Simulation summary

monoclinic Y6SiGe5 (C2, no. 5) by SevenNet-l3i5 (machine-learned potential) -> VRH shear modulus G 35.53 GPa, Young's modulus (Voigt–Reuss–Hill average) 92.90 GPa, isotropic Poisson ratio (VRH) 0.307, speed of sound (longitudinal, polycrystalline) 4.770 km s⁻¹, transverse sound velocity v_t of the polycrystalline aggregate 2.515 km s⁻¹, elastic Debye temperature θ_D 295.3 K
cubic NiZn7 (Fm-3m, no. 225), biaxially strained by -2.4% in the (111) plane by GGA-PBEsol -> mean atomic volume 13 A^3/atom
orthorhombic Sc2Zn5In (Amm2, no. 38) by HLE17 -> density of states N(E) averaged over approximately E_F ± 0.2 eV 0.522 states/eV per atom
Ru by GGA-PBEsol -> lowest zone-centre optic mode frequency (negative when imaginary) 201.5 cm-1
TiMoCo6 (Fm-3m) by PET-OMat-S (machine-learned potential) -> lowest zone-centre optic mode frequency (negative when imaginary) 109.9 cm-1
monoclinic Mo4Mn5CrCo2 (C2/m, no. 12) by r²SCAN -> mean atomic volume 12 A^3/atom
tetragonal In2VCl5Br (I4mm, no. 107) by HSE -> theoretical bandgap 0.0 eV
trigonal HfVS2Se2 (P-3m1, no. 164) by LDA -> density of states N(E) averaged over approximately E_F ± 0.2 eV 0.437 states/eV per atom, degree of spin polarisation around E_F 3.98 %, highest spin moment of any atom 0.486 μ_B
Hf4SnSe8Te2 (P3m1) by HSE (remark: doubtful: it includes the strain energy of another functional's geometry) -> formation energy -1.2 eV per atom
rhombohedral Hf2Zr5C3N4 (R3m, no. 160), under an applied pressure of 12 GPa by BEEF-vdW -> theoretical bandgap 0.0 eV
rhombohedral NiAg2Cu4 (R3m, no. 160), under an applied pressure of 15 GPa by PET-OMat-S (machine-learned potential) -> mean atomic volume 12 A^3/atom
triclinic C8H6BrN3O2 (P-1, no. 2) by DD-r2SCANH -> theoretical bandgap 5.3 eV
monoclinic C6N4 (P21/c, no. 14) by HSE06+D3 -> mean atomic volume 16 A^3/atom
tetragonal La5Cu4Al (P4/mmm, no. 123) by r²SCAN -> mean atomic volume 25 A^3/atom
orthorhombic Lu2S3 (Pnma, no. 62), ε_[001] = -2%, uniaxial by r²SCAN -> mean atomic volume 20 A^3/atom
rhombohedral Pb3Nb2O8 (R-3m, no. 166) by MACE-MPA-0 (machine-learned potential) -> formation energy -2.0 eV per atom
Ru2As2TeSe (P-1) by GGA-PBEsol -> mean atomic volume 19 A^3/atom
rhombohedral Pd3Ni3Ag2AuIn6 (R3, no. 146) by HSE -> theoretical bandgap 0.0 eV
orthorhombic YAlGeO5 (Pbam, no. 55), [100], [001] shear strain component = +1.12% by GGA-PBEsol -> E_strained − E_unstrained 0.432 meV/atom, shearing stress 1.201 GPa
CuGa2Te4 (Aem2) by r2SCAN+rVV10 -> formation energy -0.3 eV per atom
monoclinic K7Au5Sb4O16 (P2, no. 3) by OFR2 (remark: doubtful: it includes the strain energy of another functional's geometry) -> formation energy -1.2 eV per atom
rhombohedral La2NiHgO6 (R-3, no. 148) by CHGNet 0.3.0 (machine-learned potential) -> C11 114.0 GPa, C12 147.1 GPa, C13 75.73 GPa, C33 148.7 GPa, C44 -9.14 GPa
hexagonal CrMoRu6 (P-6m2, no. 187), ε_[11-20] = +1%, uniaxial by MACE-MPA-0 (machine-learned potential) -> E_strained − E_unstrained 1.831 meV/atom, uniaxial stress (tension positive) 4.146 GPa
rhombohedral Mn2CrGaO6 (R3, no. 146) by PET-OMat-S (machine-learned potential) -> VRH shear modulus G 77.53 GPa, Young's modulus (Voigt–Reuss–Hill average) 201.7 GPa, C11 292.5 GPa, C12 129.6 GPa, C13 105.7 GPa, C33 258.5 GPa